First-principles data

According to r²SCAN, LaSiP (space group Cmcm) has a fraction of daylight transmitted by a 10-nm-thick film of 46 %.

At the r2SCAN with HSE06 band edges level, the Nb_Hf defect in triclinic ordered Hf₀.₈₇₅Zr₀.₁₂₅O₂ (space group P1̄) (site 2i at 0.33 0.09 0.97) shows an ε(+1/0) − Ev of 3.88 eV, an Ec − ε(+1/0) of 1.71 eV and an Ec − ε(0/-1) of 1.18 eV.

At the r²SCAN level, orthorhombic Sr₂RhPtZn (space group Imm2) shows an EFG Vzz (Pt) of -35.0 ×10²¹ V/m² and an EFG asymmetry parameter η at the Pt site of 0.72.

According to r2SCAN+rVV10, the 197Au Mössbauer resonance in monoclinic K₆Au₂I₃Cl (space group C2/m) has a QS(Au) of -0.32 mm/s, an EFG Vzz (Au) of -3.06 ×10²¹ V/m² and an EFG asymmetry parameter η at the Au site of 0.06.